formula; system; theory; remark; ⁶⁷Zn quadrupolar coupling constant C_Q [MHz]
amorphous InGaZnO₄ quenched at 270 K/ps; "Zn atom (bonded to 4 O; 3.52 Å from the defect) at interstitial H (charge -1; as H on metal; nearest metals Zn at 1.6 Å, In at 1.9 Å, Zn at 2.9 Å, In at 3.1 Å and Ga at 3.2 Å)"; HSE06 on r²SCAN geometries; "such values missed their lab check; a learned potential made the glass; usually not the lowest form at this charge"; 12.7